Computed values

HSE06 gives Ni4Rh3Ir (C2/m) a calculated E$_g$ of 0.0 eV.
HSE06 predicts that BaIn$_2$Te$_4$ (I422, no. 97) has a calculated E$_g$ of 1.5 eV.
GW (G0W0@r2SCAN) predicts that BaReH$_9$ (P6$_3$/mmc, no. 194) has a calculated E$_g$ of 6.2 eV.
HSE06 gives Ag$_2$(BF$_4$)F$_2$ (Pmc2$_1$, no. 26) a calculated E$_g$ of 0.1 eV.
HSE06 gives C$_{10}$H$_{10}$CrO$_5$S (P$\bar{1}$, no. 2) a calculated E$_g$ of 3.2 eV.
HSE06 predicts that LiSc$_2$I$_6$ (P$\bar{1}$, no. 2) has a calculated E$_g$ of 1.1 eV.
HSE06 predicts that Na$_2$BaBr$_4$ (Cmcm, no. 63) has a calculated E$_g$ of 5.2 eV.
HSE06 gives AgAlSiTe4 (I-4) a calculated E$_g$ of 1.8 eV.
HSE06 gives Li2GdDyF8 (I-4) (remark: 4f levels left out) a calculated E$_g$ of 10.1 eV.
HSE06 gives Na$_2$BiSbO$_4$ (C2, no. 5) a calculated E$_g$ of 2.0 eV.
GW (G0W0@r2SCAN) predicts that CaAgPO$_4$ (Cmcm, no. 63) has a calculated E$_g$ of 4.5 eV.
HSE06 gives FeSbO2At (P21/m) a calculated E$_g$ of 1.7 eV.
r2SCAN gives PuNi4 (C2/m) a calculated E$_g$ of 0.0 eV.
HSE06 gives PbCdF$_4$ (P4/mmm, no. 123) a calculated E$_g$ of 4.6 eV.
HSE06 gives KLiFeBr$_5$ (C2/c, no. 15) a calculated E$_g$ of 2.5 eV.
r2SCAN gives Sc$_3$Ir$_2$In (P4/mmm, no. 123) a calculated E$_g$ of 0.0 eV.
GW (G0W0@HSE06) gives ZnRuO$_4$ (P2/c, no. 13) a calculated E$_g$ of 1.1 eV.
HSE06 gives Mg$_2$ScCr$_3$S$_8$ (R$\bar{3}$m, no. 166) a calculated E$_g$ of 2.6 eV.
HSE06 predicts that Ag$_3$Te$_2$S (Cmcm, no. 63) has a calculated E$_g$ of 0.0 eV.
HSE06 gives Cu$_2$AlSe$_3$ (Cc, no. 9) a calculated E$_g$ of 0.0 eV.
HSE06 predicts that Ga(SeH)Se (Pna2$_1$, no. 33) has a calculated E$_g$ of 2.8 eV.
HSE06 gives Ag2CuP2O7 (C2/c) a calculated E$_g$ of 3.3 eV.
HSE06 gives C15H24Cl2FeN24O8 (R3) a calculated E$_g$ of 4.3 eV.
r2SCAN predicts that AgCr$_2$PaO$_8$ (I$\bar{4}$m2, no. 119) has a calculated E$_g$ of 0.5 eV.
HSE06 gives Y$_5$AsTe$_5$ (C2/m, no. 12) a calculated E$_g$ of 0.0 eV.
HSE06 predicts that NaTl2NpCl8 (P2/m) has a calculated E$_g$ of 0.3 eV.
r2SCAN+rVV10 gives ordered Hg$_{0.5}$Cd$_{0.5}$I (R3m, no. 160) a calculated E$_g$ of 2.2 eV.
HSE06 gives ZnCoGeO$_4$ (P4$_1$22, no. 91) a calculated E$_g$ of 3.1 eV.
HSE06 predicts that CaRhF6 (C2/m) has a calculated E$_g$ of 2.3 eV.
r2SCAN predicts that Ni$_3$Cu$_3$In$_2$ (Pmmm, no. 47) has a calculated E$_g$ of 0.0 eV.
HSE06 gives RbTlCdBr$_4$ (P2$_1$/m, no. 11) a calculated E$_g$ of 4.5 eV.
r2SCAN predicts that Ir$_2$AuSn$_4$ (R$\bar{3}$m, no. 166) has a calculated E$_g$ of 0.0 eV.